[r2SCAN+rVV10] SiOCH, modeled as methylated amorphous SiO2 with 2.8 Si-CH3 and 1.4 OH per nm², reaction OH* + phenol → OPh* + H2O, simulation cell cross-section 1.45 nm² (remark: one patch of a glass that a learned potential made; the slab may have a lower form): partial charge of the reacting Si atom at the transition state from Bader analysis = 3.35 e, partial charge of the reacting H atom at the transition state from Bader analysis = 0.64 e